The (111) surface of YGa3 (space group Pm-3m) (12.2 Å film) was studied in r2SCAN meta-GGA, where its electronic density of states near the Fermi level (within about 0.2 eV) equals 0.333 states/eV per atom.

Within r2SCAN meta-GGA, Lu at the Ba position (Lu_Ba) (site 2 of 2) in Ba4NiSbO8 (space group No. 10) (1 in every 8 substituted) is found to have a calculated widest DOS gap near the Fermi level EF of 1.084 eV and a calculated energy separation between the highest filled and lowest empty states of 0.000 eV.

Within MVS, CeAgCd2 (space group Fm-3m) is found to have an electronic density of states near the Fermi level (within about 0.2 eV) of 2.248 states/eV per atom, an average electron speed at the Fermi level of 1.025 10⁵ m/s, a near-EF spin polarization of 83.94 % and a maximum local spin moment of 0.870 Bohr magnetons.

an ordered Rb0.5K0.5C(010) slab (space group No. 62) (thickness t = 11.4 Å) was studied in DFT-LDA, where its electron affinity equals 1.0 eV.

an YSc4AlN6(100) slab (space group No. 12) (thickness t = 9.5 Å) was studied in HISS (remark: doubtful: it includes the strain energy of another functional's geometry), where its surface energy equals 2.9 J/m2.

Within optPBE-vdW, the (100) surface of Pd7AlGe2 (space group I4/mmm) (8.0 Å film) (remark: doubtful: it includes the strain energy of another functional's geometry) is found to have a surface energy of 1.3 J/m2.

Within rev-vdW-DF2, a (101) film of PtIn2 (thickness of about 11 Å, with substitution of the outermost In by Cd) is found to have an electronic density of states near the Fermi level (within about 0.2 eV) of 0.491 states/eV per atom.

Ni at the Pd position (Ni_Pd) (site 3 of 3) in Sr2Pd4Sn3As (space group No. 115) (1 in every 16 substituted) was studied in r2SCAN meta-GGA, where its substitutional energy equals 0.6 eV.

Within r2SCAN meta-GGA, SrLa4Se5 (space group I4/mmm) is found to have an atomic volume of 29 Å³ per atom.

Within rev-vdW-DF2, Se at the Te position (Se_Te) (next to 2 Re and 1 Sn) in Re3SnS4Te4 (space group No. 160) (1 in every 16 substituted) is found to have an electronic density of states near the Fermi level (within about 0.4 eV) of 0.412 states/eV per atom.

a Ti3Fe2Pd(110) slab (space group No. 123) (thickness t = 6.1 Å) was studied in r2SCAN+rVV10, where its WF equals 4.5 eV.

Within r2SCAN+rVV10, a neutral Te vacancy (V_Te) in Pt3TeS3Se2 (space group No. 156) (vs. pure elements, 36 atoms/cell) is found to have an E_form of 1.6 eV.

Within GGA-PBEsol, an ordered In0.5Al0.5Sb(11-20) slab (space group No. 160) (thickness t = 9.0 Å) is found to have an electron affinity of 4.0 eV.

Within r2SCAN50, BaTi2HfO6 (space group No. 31) is found to have a calculated energy separation between the highest filled and lowest empty states of 6.691 eV and a maximum local spin moment of 0.774 Bohr magnetons.

Within optB88-vdW, a Fe5Ir(101) slab (space group No. 123) (thickness t = 10.7 Å) is found to have a magnetic moment per atom of 2.4 Bohr magnetons per atom.

Neutral N at an interstitial site (N_i) in BaSr2Ca3 (space group No. 123) (calculated in a cell of 24 atoms) was studied in r2SCAN meta-GGA, where its electronic density of states near the Fermi level (within about 0.4 eV) equals 1.281 states/eV per atom.

a CaZnPH(11-20) slab (space group No. 186) (thickness t = 7.9 Å) was studied in HISS, where its IP equals 4.9 eV.

a FePd5Cu6(001) slab (space group No. 71) (thickness t = 5.7 Å) was studied in GGA-PBEsol, where its mean distance to the closest neighbouring atom equals 2.537 Å, its separation of the film's two opposite outermost atomic planes equals 3.924 Å and its smallest interatomic separation equals 2.497 Å.

Within PET-OMat-S (machine-learned potential), Au2AgZn (space group No. 123) is found to have a shear modulus (VRH average) of 22.80 GPa, a Hill-averaged Young's modulus of 64.01 GPa, a C11 of 130.1 GPa, a C12 of 101.3 GPa, a C13 of 103.3 GPa and a C33 of 121.7 GPa.

A sheet of Ta5S8 (space group No. 12) (1L) was studied in r2SCAN-L, where its WF equals 5.7 eV.

Si at the Ga position (Si_Ga) (site 4 of 7) in ordered Ga3.5Al0.5N3As (space group No. 156) (1 in every 21 substituted) was studied in HISS, where its electronic density of states near the Fermi level (within about 0.4 eV) equals 0.086 states/eV per atom.

Within HSE06 hybrid DFT, the (100) surface of YNbSn (space group P4/nmm) (6.2 Å film) (remark: doubtful) is found to have an electronic density of states near the Fermi level (within about 0.2 eV) of 0.832 states/eV per atom.

Ga at the Au position (Ga_Au) (11-fold site) in Au2Zn3Sn2 (space group No. 194) (1 in every 12 substituted) was studied in r2SCAN meta-GGA (remark: doubtful), where its substitutional energy equals 1.0 eV.

MgZn4O5 (space group Immm) was studied in GGA-PBEsol, where its K0 equals 181 GPa.